r2SCAN+rVV10 predicts that monoclinic NaSbS2 (C2/c) has a formation energy of -0.81 eV/atom.
DFT (r2SCAN) predicts that Pt4Si (Pbcm) has a formation energy of -0.35 eV/atom.
AFQMC on the volume (against r2SCAN) gives theta-aluminium oxide a correction by AFQMC to the volume of 0.9 %.
DFT (r2SCAN) gives Co5Pt7 (Cm) a net magnetic moment of 1.05 μB/atom.